{"formula": "SrLaAg2Ga2", "sg": "P-3m1", "xc": "PBEsol", "remark": "doubtful: it relaxed to a cell whose proportions differ from the given one's by over 8%", "density of states within about 0.2 eV of the Fermi level [states/eV per atom]": 0.866}
{"formula": "Ir2HfY", "sg": "P4/mmm", "xc": "PBEsol", "density of states within about 0.2 eV of the Fermi level [states/eV per atom]": 0.620, "mean Fermi velocity [10⁵ m/s]": 3.838, "shear modulus (Hill average) [GPa]": 56.77, "Young's modulus (Hill average) [GPa]": 153.3, "elastic constant C11 [GPa]": 226.1, "elastic constant C12 [GPa]": 128.9}
{"formula": "Rh2Ga2Sn", "sg": "P-3m1", "xc": "HSE06", "density of states within about 0.2 eV of the Fermi level [states/eV per atom]": 0.357, "shear modulus (Hill average) [GPa]": 47.53, "Young's modulus (Hill average) [GPa]": 129.1, "elastic constant C11 [GPa]": 227.9, "elastic constant C12 [GPa]": 105.0, "elastic constant C13 [GPa]": 109.7}
{"formula": "Ir3Zr2Mg", "sg": "P4/mmm", "xc": "PBEsol", "density of states within about 0.2 eV of the Fermi level [states/eV per atom]": 0.501, "Drude plasma energy (mean over directions) [eV]": 4.917, "Drude plasma energy (in the basal plane) [eV]": 5.828, "Drude plasma energy (along c) [eV]": 2.143, "resistivity times mean free path, ρλ (mean over directions) [10⁻¹⁶ Ω m²]": 12.06, "resistivity times mean free path, ρλ (in the basal plane) [10⁻¹⁶ Ω m²]": 8.634}